Computed values

Au₅Ga₄ (space group I4/m) was studied in DFT (r2SCAN), where its minimum Au–Ga interatomic distance equals 2.45 Å.

ordered TlIn₀.₅Ga₀.₅Te₂ (space group I4̄2m) was studied in r2SCAN+rVV10, where its gallium 4s occupation number per atom equals 1.2, its mean energy of the filled gallium 4s states measured from the valence band edge equals -6.72 eV, its gallium 4p occupation number per atom equals 1.8, its tellurium 5s occupation number per atom equals 1.7, its mean energy of the filled tellurium 5s states measured from the valence band edge equals -10.75 eV and its tellurium 5p occupation number per atom equals 4.3.

Sr₆MgAu₂ (space group Immm) was studied in DFT (r2SCAN), where its formation energy per atom equals -0.39 eV atom⁻¹.

Within DFT (r2SCAN), TlSCN (space group Pbcm) is found to have a V_zz at the Tl nucleus of -2.86 ×10²¹ V/m², a (V_xx − V_yy)/V_zz at the Tl site of 0.77, a V_zz at the C nucleus of -3.37 ×10²¹ V/m², a (V_xx − V_yy)/V_zz at the C site of 0.00, a V_zz at the N nucleus of -4.87 ×10²¹ V/m² and a (V_xx − V_yy)/V_zz at the N site of 0.06.

Ag₂PuCl₆ (space group P2₁/c) was studied in r2SCAN+rVV10 shifted to the HSE06 gap, where its RI (long-wavelength limit) equals 2.16, its electronic contribution to the dielectric constant equals 4.66, its refractive index at 589 nm equals 1.93, its optical birefringence (λ → ∞) equals 0.143, its birefringence (λ = 589 nm) equals 0.215 and its direct optical absorption onset E_onset at 1 μm⁻¹ equals 1.46 eV.

Sc3Pt (space group Pnma) was studied in DFT (r2SCAN), where its magnetic moment equals 0.00 μB/atom.

Rb₂PuTa₃O₁₂ (space group R3̄m) was studied in DFT (r2SCAN), where its electron DOS effective mass equals 1.7 mₑ, its CB effective density of states at 300 K equals 5.4e+19 cm⁻³, its energy difference from the first conduction band to the next with the same spin equals 0.12 eV, its hole effective mass equals 2.8 mₑ, its DOS effective mass m*_DOS (holes) equals 11 mₑ and its VB effective density of states at 300 K equals 9.8e+20 cm⁻³.

Within DFT (r2SCAN), K₂BC₃N₃ (space group Fdd2) is found to have a m_e* of 5.20 mₑ.

MnTi₂Se₆ (space group C2/m) was studied in r2SCAN+rVV10, where its modulus of rigidity equals 20.8 GPa, its Young's modulus of elasticity equals 51.9 GPa, its Poisson ratio (ν) equals 0.25, its density ρ equals 5.27 g/cm3, its B equals 28.1 GPa and its universal elastic anisotropy index equals 3.1.

ordered Ba₀.₅Sr₀.₅O (space group R3̄m) was studied in GW (G0W0@r2SCAN), where its computed bandgap equals 4.63 eV.

YNiBN (space group P4/nmm) was studied in DFT (r2SCAN), where its orbital-resolved DOS at E_F for Y 4d (eV⁻¹ per Y atom) equals 0.36, its orbital-resolved DOS at E_F for Ni 3d (eV⁻¹ per Ni atom) equals 0.46, its orbital-resolved DOS at E_F for B 2p (eV⁻¹ per B atom) equals 0.24 and its orbital-resolved DOS at E_F for N 2p (eV⁻¹ per N atom) equals 0.12.

Pb₂(HF₂)(PF₆)F₂ (space group P1̄) was studied in hybrid DFT (HSE06), where its computed bandgap equals 6.97 eV.

Within r2SCAN+rVV10 shifted to the HSE06 gap, C₇H₉ClN₄O₂ (space group P1̄) is found to have a RI (long-wavelength limit) of 1.87, an electronic contribution to the dielectric constant of 3.51, a refractive index at 589 nm of 2.00, an optical birefringence (λ → ∞) of 0.639, a birefringence (λ = 589 nm) of 0.880 and a direct optical absorption onset E_onset at 1 μm⁻¹ of 3.10 eV.

Within hybrid DFT (HSE06), NaLiTcF6 (space group P-31c) is found to have a computed direct gap E_g^dir of 5.90 eV.

Within r2SCAN+SOC, TlIn3F10 (space group Pmma) is found to have a r2SCAN band gap with spin-orbit coupling of 4.27 eV.

Mn₄AuGaN₂ (space group P6̄m2) was studied in DFT (r2SCAN), where its average volume per atom equals 12.7 Å^3/atom.

LaZr₉O₂₀ (space group P1) was studied in DFT (r2SCAN), where its valence-band hole effective mass at an angle of 22° to a equals 6.5 mₑ, its m_h* at 24° from [11̄1] equals 9.0 mₑ and its m_h* at 18° from [11̄1̄] equals 16 mₑ.

Within r2SCAN+rVV10 shifted to the HSE06 gap, SrTeS3 (space group P21/m) is found to have a refractive index at 589 nm nearly normal to the ab plane of 3.35, a RI at 589 nm (vibration direction 10° from a) of 4.12 and a refractive index at 589 nm for light polarized along b of 4.91.

YNbSn (space group P4/nmm) was studied in DFT (r2SCAN), where its reflectivity at 450 nm equals 53 %, its reflectivity at 550 nm equals 52 %, its reflectivity at 633 nm equals 48 % and its reflectivity at 650 nm equals 49 %.

Within DFT (r2SCAN), Cu₃Al (space group P4/mmm) is found to have a bulk modulus B_0 of 152 GPa.

SrNiAl₃ (space group Pnma) was studied in DFT (r2SCAN), where its reflectivity at 450 nm equals 55 %, its reflectivity at 550 nm equals 51 %, its reflectivity at 633 nm equals 53 % and its reflectivity at 650 nm equals 52 %.

Ba₂Ga₂Sn (space group C2/m) was studied in DFT (r2SCAN), where its average volume per atom equals 33.6 Å^3/atom.

Sr₃Pd₇Zn₂ (space group R3̄m) was studied in DFT (r2SCAN), where its formation energy per atom equals -0.67 eV atom⁻¹.

NaTlMnCl₄ (space group P2₁/m) was studied in r2SCAN+U+rVV10, where its thallium 6s occupation number per atom equals 2.0, its mean energy of the filled thallium 6s states measured from the valence band edge equals -3.16 eV, its thallium 6p occupation number per atom equals 0.7, its manganese 3d occupation number per atom equals 5.2, its mean energy of the filled manganese 3d states measured from the valence band edge equals -2.52 eV and its chlorine 3p occupation number per atom equals 5.6.

Hf₃Mn (space group Immm) was studied in DFT (r2SCAN), where its V_zz at the Mn nucleus equals 3.06 ×10²¹ V/m², its (V_xx − V_yy)/V_zz at the Mn site equals 0.22, its Mn quadrupolar coupling constant C_Q (absolute value) equals 24.4 MHz and its maximum manganese nuclear quadrupole resonance (NQR) frequency equals 7.26 MHz.

Sc₄RuCu₂Zn (space group R3̄m) was studied in DFT (r2SCAN), where its formation energy per atom equals -0.41 eV atom⁻¹.

Y2Bi2O7 (space group P21) was studied in DFT (r2SCAN), where its E_above_hull equals 76 meV/atom, its E_coh per atom equals 5.29 eV atom⁻¹, its density ρ equals 7.34 g/cm3 and its SOC-corrected formation energy equals -2.235 eV atom⁻¹.

Within r2SCAN+U+rVV10, Rb₃NaMn₂Br₉ (space group P3̄m1) is found to have a minimum Mn–Br interatomic distance of 2.55 Å, a minimum Na–Br interatomic distance of 2.79 Å and a minimum Rb–Br interatomic distance of 3.72 Å.

Within r2SCAN+U, KPuO₂(NO₃)₃ (space group C2/c) is found to have a magnetic moment of 0.12 μB/atom.

Within DFT (r2SCAN), PdCuZn₂ (space group P4/mmm) is found to have a wavelength at the reflectance minimum of 440 nm and a reflectance at the dip of 37 %.

C₆H₈AuN₃ (space group C2/m) was studied in hybrid DFT (HSE06), where its computed bandgap equals 2.42 eV.

Within r2SCAN+rVV10, Ba₄SnAt₄ (space group C2/m) is found to have a minimum Ba–Sn interatomic distance of 3.35 Å and a minimum Ba–At interatomic distance of 3.60 Å.